## Sc8GeAs5 in I-4, Y substituting for Sc (site 2 of 2), 1 in 16
r²SCAN results
electronic DOS in a window of about ±0.4 eV centered on the Fermi energy: 0.857 states/eV per atom

## RuNi3Cu2 in P3m1, (11-20) surface, 7.6 Å film
HSE results
remark: doubtful
E_vac − E_F: 4.08 eV

## K2AcBiTe4 in P2/m, no. 10
r²SCAN results
average volume per atom: 39.6 A^3/atom

## Ag7Zn2Ga2 in Imm2, (010) surface, 17.6 Å film
vdW-DF2 results
electronic DOS in a window of about ±0.2 eV centered on the Fermi energy: 0.296 states/eV per atom

## SrCuBiS3 in P21/m, no. 11, (0 1 0)-oriented surface, 5.9 Å thin film
GGA-PBEsol results
specific surface energy: 0.70 J m⁻²

## Ti3Nb2Ru5 in P4/mmm, no. 123, (1 0 1)-oriented surface, 9.0 Å thin film
vdW-DF3-opt2 results
E_vac − E_F: 4.28 eV

## ZnGa2GeO6 in P-3m1, no. 164, substitutional Se impurity at the O site (SeO) (next to 3 Ga), substitution level 1/24
HSE results
calculated largest energy gap near the Fermi level: 1.102 eV
calculated E_LUMO − E_HOMO: 1.102 eV

## Zr2Pd3NiAl2 in P3m1, (11-20) surface, 6.3 Å film
HSE results
E_vac − E_F: 4.28 eV

## Ga3AlP2As2 in Cmm2, no. 35
HISS results
calculated largest energy gap near the Fermi level: 2.179 eV
calculated E_LUMO − E_HOMO: 2.179 eV

## IrCu3 in P63/mmc, (10-10) surface, 13.4 Å film
HISS results
electronic DOS in a window of about ±0.2 eV centered on the Fermi energy: 0.446 states/eV per atom

## MnPd3Ga2 in P4/mmm, no. 123, neutral Ga-on-Mn antisite defect (GaMn), 24 atoms per supercell
GGA-PBEsol results
electronic DOS in a window of about ±0.4 eV centered on the Fermi energy: 0.462 states/eV per atom
DOS spin polarization near E_F: -13.44 %
total spin moment m_s of the cell: 12.63 Bohr magnetons
maximum local spin moment: 3.958 Bohr magnetons

## MnFe3B4 in Pmm2, no. 25, substitutional Ru impurity at the Fe site (RuFe) (site 3 of 3), substitution level 1/12
GGA-PBEsol results
electronic DOS in a window of about ±0.4 eV centered on the Fermi energy: 0.680 states/eV per atom
DOS spin polarization near E_F: -35.07 %
total spin moment m_s of the cell: 20.43 Bohr magnetons
maximum local spin moment: 1.686 Bohr magnetons

## MgZrIrAl in F-43m, no. 216, (1 1 0)-oriented surface, 6.8 Å thin film
LDA results
calculated E_g: 0.00 eV

## Sn2InSbTe5 in P21
HSE results
remark: doubtful: it includes the strain energy of another functional's geometry
ΔE_f: -0.24 eV per atom

## Zr2Zn3Ga3 in Pmmm, no. 47, neutral Ga vacancy (VGa) (next to 2 Ga, 6 Zn and 4 Zr), 32-atom cell, chemical potentials of the pure elements
GGA-PBEsol results
E_f: 2.20 eV

## Ca3Mg2In3 in Immm, no. 71, (0 1 0)-oriented surface, 7.4 Å thin film
GGA-PBEsol results
specific surface energy: 0.69 J m⁻²

## Sc4Pt2AgZn in R-3m, no. 166
r²SCAN results
unit-cell parameter a: 4.690 Å
lattice constant c: 23.02 Å

## RhIn6 in P4/mmm, no. 123, substitutional Zn impurity at the In site (ZnIn) (site 1 of 3), doped with 2.78% zinc
GGA-PBEsol results
electronic DOS in a window of about ±0.4 eV centered on the Fermi energy: 0.425 states/eV per atom

## Y2Pd9Te in P4/mmm, Zr substituting for Y, 1 in 4
HSE results
remark: doubtful: it includes the strain energy of another functional's geometry
ΔE_sub: 0.20 eV

## Zr5Ru in P4/mmm, no. 123, (1 1 0)-oriented surface, 4.6 Å thin film
r²SCAN results
mean nearest-neighbour (NN) spacing: 2.786 Å
geometric slab thickness excluding atomic radii: 2.243 Å
minimum atomic pair distance r_min: 2.606 Å

## SrNiO3 in P63mc, no. 186, (10-10)-oriented surface, 13.9 Å thin film
r²SCAN results
specific surface energy: 0.72 J m⁻²

## Mn2Co2SiGe in Pmn21, no. 31
GGA-PBEsol results
average volume per atom: 11.9 A^3/atom

## BaAg2GaGe in P4/nmm, no. 129, (1 0 0)-oriented surface, 6.8 Å thin film
HSEsol results
calculated E_g: 0.00 eV

## fcc Ir in Fm-3m, no. 225, substitutional Zr (ZrIr), substitution level 1/27
r²SCAN results
electronic DOS in a window of about ±0.4 eV centered on the Fermi energy: 0.859 states/eV per atom

## Sc2In2GaN5 in Immm, no. 71, (0 1 0)-oriented surface, 9.1 Å thin film
HSE results
E_vac − E_VBM: 4.60 eV

## Sb6STe8 in Cm, no. 8, neutral Te vacancy (VTe) (site 1 of 5), 30 atoms per supercell
r2SCAN+D3(BJ) results
calculated largest energy gap near the Fermi level: 0.379 eV
calculated E_LUMO − E_HOMO: 0.379 eV

## BaSrAl4S8 in C222
OFR2 results
average volume per atom: 23.9 A^3/atom

## SrZn2, thin film exposing the (10-11) face, about 14 Å thick, with calcium in place of the outermost strontium
HSE results
calculated E_g: 0.00 eV

## ZnBr2 in P42/nmc, no. 137, substitutional Bi impurity at the Zn site (BiZn), substitution level 1/8
LDA results
calculated largest energy gap near the Fermi level: 1.797 eV
calculated E_LUMO − E_HOMO: 0.218 eV

## Pt7Ag2 in P-31m, no. 162, (0001)-oriented surface, 6.9 Å thin film
r²SCAN results
remark: doubtful
electronic DOS in a window of about ±0.2 eV centered on the Fermi energy: 1.330 states/eV per atom

## TiSnPtS6 in Cm
HSE results
remark: doubtful
harmonic average of the effective mass of holes over crystal directions: 0.807 mₑ

## GaAl2N3 in Cc, no. 9, (0 1 0)-oriented surface, 9.4 Å thin film
rev-vdW-DF2 results
CBM depth below vacuum: 3.51 eV